Calculated properties

Ag2PdSn in Pm, +2% biaxial strain in the (001) plane; PBE; distance from palladium to the furthest atom in its first coordination sphere 3.190 Å; εzz (z normal to the (001) plane) -2.131 %